Simulation summary

formula & space group & case & theory & remark & result & measured \\
\hline
In & R-3m & neutral H interstitial, 27-atom cell, from the pure elements & vdW-DF-cx & doubtful: it includes the strain energy of another functional's geometry & E_form 0.85 eV & - \\
MgGeNSb & P3m1, No. 156 & neutral interstitial germanium, periodic cell with 36 atoms & GGA-PBE & - & density of states within about 0.4 eV of the Fermi energy 0.126 states/eV per atom & - \\
Cd3S2Se & P3m1, No. 156 & neutral neon at an interstitial site, 54-atom cell, chemical potentials of the pure elements & r2SCAN+D3(BJ) & doubtful: it includes the strain energy of another functional's geometry & E_form 0.76 eV & - \\
YInN2 & R-3m & (11-20) surface, 6.9 Å film & GGA-PBE & - & mean NN distance 2.220 Å; vertical distance between the film's topmost and bottommost nuclei 5.158 Å; shortest interatomic distance d_min 2.180 Å & - \\
Ti2CSi & P21/m, No. 11 & - & GGA-PBE & - & lattice parameter a 4.706 Å; b 3.074 Å; c lattice constant 7.258 Å; density 4.338 g/cm^3; mean NN distance 2.171 Å; lattice angle β of the conventional cell 97.89 ° & - \\
cubic BaZrO3 & Pm-3m & neutral Zr interstitial, 40-atom cell & GGA-PBEsol & doubtful: the moment doesn't fit the electron count, so bands are partly filled on this k-mesh & total magnetic moment per cell 2.667 Bohr magnetons; largest single-site spin moment (m_max) 0.669 Bohr magnetons & - \\
In5GaP6(10-10) surface & P31m, No. 157 & film thickness 12.5 Å & HSE06@PBE & - & EA 3.80 eV & - \\
GeSe2(100) surface & Fdd2, No. 43 & film thickness 6.9 Å & GGA-PBE & - & calculated Eg (direct) 1.240 eV & bulk GeSe2 (P21/c): band gap 2.5 eV (crystalline) \\
AlCu & P4/mmm & (110) surface, 7.9 Å film & GGA-PBE & doubtful: it includes the strain energy of another functional's geometry & surface energy 1.05 J/m2 & - \\
TaNbCN & P3m1, No. 156 & - & GGA-PBEsol & - & bulk elastic modulus 337 GPa & - \\
PtAg3Cu4 & Cm, No. 8 & - & r2SCAN+rVV10 & - & density of states within about 0.4 eV of the Fermi energy 0.298 states/eV per atom & - \\
Mg6S3Te2Se(10-10) surface & P31m, No. 157 & film thickness 19.2 Å & DFT-LDA & - & EA 4.08 eV & - \\
tetragonal LaC2 & I4/mmm, No. 139 & - & GGA-PBE & - & density of states within about 0.2 eV of the Fermi energy 0.334 states/eV per atom; average vF 7.352 10⁵ m/s & - \\
GeIn2Te4 & - & neutral tellurium-site vacancy (6-fold site) in a sheet, periodic cell with 28 atoms & DFT-LDA & - & work function φ 5.04 eV & - \\
PdSeS(010) surface & P212121, No. 19 & film thickness 8.7 Å & GGA-PBEsol & - & VBM depth below vacuum 4.81 eV & - \\
SrCuNiAs2 & I-4m2, No. 119 & - & PET-OMat-S (machine-learned potential) & - & bulk elastic modulus 72 GPa & - \\